Simulation summary

| compound | case | method | remark | result |
|---|---|---|---|---|
| amorphous Si3N4 with 4.3 NH2 and 4.3 NH per nm² | reaction N-H* + HfCp(NMe2)3 → N-Hf(C5H5)(NMe2)2* + HNMe2 (HfCp(NMe2)3 = (cyclopentadienyl)tris(dimethylamido)hafnium) at a full inhibitor layer of CF3COOH (bound by CF3COOH + NH2* → C2O2F3* + NH3; 3.4 per nm²), less one molecule per cell,, 1.16 nm² cell, gas at 10 Pa | transition-state theory on r2SCAN+rVV10 | not checked against measurements; an unconfirmed saddle; its edge-sharing tetrahedra may be unusually reactive; one patch of a glass that a learned potential made; the slab has a lower form; with estimated vibrations | Arrhenius activation energy of the surface reaction starting from the adsorbed state at 250 °C 1.55 eV; log10 of the pre-exponential factor for the reaction from the adsorbed state in s⁻¹ at 250 °C 8.8; lg(k/s⁻¹) for the reaction starting from the adsorbed state, 250 °C -6.1; log10 of the reverse rate constant in s⁻¹ at 250 °C 10.7; log10 of the reaction probability per impingement at T = 250 °C -16.4 |
| a-SiO₂ (4.1 OH/nm²) | reaction CH3O3S* + H2 → MeSO3H + H* at a full inhibitor layer of methanesulfonic acid (bound by MeSO3H + OH* → CH3SO3* + H2O; 3.4 per nm²), lateral cell area 1.45 nm², under 10 Pa of gas | transition-state theory on r2SCAN+rVV10 | this method missed its lab check on layers' densities and losses; one patch of a glass that a learned potential made; the slab has a lower form | Arrhenius activation energy of the surface reaction starting from the adsorbed state at 250 °C 1.75 eV; log10 of the pre-exponential factor for the reaction from the adsorbed state in s⁻¹ at 250 °C 9.9; lg(k/s⁻¹) for the reaction starting from the adsorbed state, 250 °C -6.9; log10 of the reverse rate constant in s⁻¹ at 250 °C 2.3; Arrhenius activation energy of the gaseous product's desorption step, 250 °C 0.64 eV; log10 of the attempt frequency for desorption of the volatile product in s⁻¹ at 250 °C 16.8 |
| amorphous Al2O3 with 7.2 OH per nm² | reaction O-H* + SiMe3(OMe) → O-SiMe3* + MeOH (SiMe3(OMe) = methoxytrimethylsilane), 1.11 nm² cell, gas at 10 Pa | transition-state theory on r2SCAN+rVV10 | this method missed its lab check on sticking probabilities; crowded by its periodic images; one patch of a glass that a learned potential made; the slab has a lower form | Arrhenius activation energy of the surface reaction starting from the adsorbed state at 250 °C 1.31 eV; log10 of the pre-exponential factor for the reaction from the adsorbed state in s⁻¹ at 250 °C 12.7; lg(k/s⁻¹) for the reaction starting from the adsorbed state, 250 °C 0.0; log10 of the reverse rate constant in s⁻¹ at 250 °C 6.1; log10 of the reaction probability per impingement at T = 250 °C -8.8 |
| bare Ru(0001) | reaction Ru(EtCp)(dmpd) → C14H19Ru* + H* (by C-H scission; Ru(EtCp)(dmpd) = (2,4-dimethylpentadienyl)(ethylcyclopentadienyl)ruthenium) at a full inhibitor layer of aniline (bound by aniline → C6H6N* + ½ H2; 1.9 per nm²), less one molecule per cell,, 1.57 nm² cell, gas at 10 Pa | transition-state theory on optB88-vdW//r2SCAN+rVV10 | not checked against measurements; with estimated vibrations | Arrhenius activation energy of the surface reaction starting from the adsorbed state at 250 °C 0.19 eV; lg(k/s⁻¹) for the reaction starting from the adsorbed state, 250 °C 11.3; log10 of the reverse rate constant in s⁻¹ at 250 °C 5.6; log10 of the reaction probability per impingement at T = 250 °C 0.0 |
| clean W(110) | reaction HfCl4 → HfCl3* + Cl* at a full inhibitor layer of N,N-dimethylaniline (bound by PhNMe2 → C8H10N* + ½ H2; 2.0 per nm²), less one molecule per cell,, lateral cell area 1.48 nm², under 10 Pa of gas | transition-state theory on rev-vdW-DF2//r2SCAN+rVV10 | not checked against measurements; from a constrained structure, not a true saddle; with estimated vibrations | Arrhenius activation energy of the surface reaction starting from the adsorbed state at 250 °C 0.28 eV; lg(k/s⁻¹) for the reaction starting from the adsorbed state, 250 °C 10.4; log10 of the reverse rate constant in s⁻¹ at 250 °C 12.7; log10 of the forward rate per site in s⁻¹ at 250 °C, ignoring the reverse reaction 4.1 |